Simulation summary

| Crystal | Symmetry | Theory | Formation energy [eV/atom] |
|---|---|---|---|
| GaNaP | C2/m | r²SCAN | -0.50 |
| PtIrLa3 | C2/m | r²SCAN | -0.89 |
| RhMnYbGe2 | I-4m2 | r²SCAN | -0.72 |
| Pd3IrGe4 | Pm | r²SCAN | -0.42 |
| Na2CuO2 | Immm | r²SCAN | -1.22 |
| WCrYO6 | P-31c | r2SCAN+U | -2.80 |
| KPdP | P21/c | r2SCAN+rVV10 | -0.56 |
| RhCu2Ac3O9 | C2/m | r²SCAN | -2.28 |
| Rh6SrSi4 | P-6m2 | r²SCAN | -0.92 |
| WTiMnO6 | P-31c | r2SCAN+U | -2.54 |
| GaCoFe4 | P4/mmm | r²SCAN | -0.08 |
| ScHfRhGa | P4mm | r²SCAN | -0.75 |
| K3In4Br8 | C2/m | r2SCAN+rVV10 | -1.20 |
| Au3PdSr2As4 | P-4m2 | r²SCAN | -0.61 |
| MoMnRb2N4 | C2 | r²SCAN | -0.48 |
| SmHS | P-6m2 | r²SCAN | -1.78 |
| PtY2Si | Amm2 | r²SCAN | -1.12 |
| Pu2BiTl3Se6 | C2/m | r2SCAN+rVV10 | -1.10 |
| Cd2AuPtLa | I4mm | r²SCAN | -0.71 |
| Hf2Rh4Pt2B | I4/mmm | r²SCAN | -0.98 |
| AlBiBa2O6 | R-3m | r²SCAN | -2.42 |
| coldwellite (Ag2Pd3S) | - | r²SCAN | -0.23 |
| CuTa2O6 (copper(II) tantalate) | C2/m | r²SCAN | -2.49 |
| Cu2Pd9W | P4/mmm | r²SCAN | -0.06 |